Simulation summary

Formula & Symmetry & System & Method & Remark & Mean electron effective mass [m_e] \\
\hline
hafnium titanate (HfTiO4) & P-421m & - & rev-vdW-DF2 & doubtful & 4.06 \\
YCrO3 & Pnma & +1% biaxial strain in the (100) plane & PBE & not the ground state; doubtful & 2.25 \\
calcium metavanadate (CaV2O6) & C2/m & at 6 GPa & PBE & - & 1.81 \\
germanium monosulfide (GeS) & - & 2D sheet & GLLB-SC & - & 0.19 \\
Ti2PbSrO6 & P4/mmm & -2% biaxial strain in the (001) plane & r²SCAN & doubtful & 0.65 \\
nickel thiophosphate (NiPS3) & C2/m & - & LDA & doubtful: the gap is so narrow that the bands may be inverted & 1.17 \\
GeSi5N8 & Pm & +2% uniaxial strain along [010] & PBEsol & - & 0.49 \\
AlGaY2O6 & R3 & - & PBEsol & - & 0.58 \\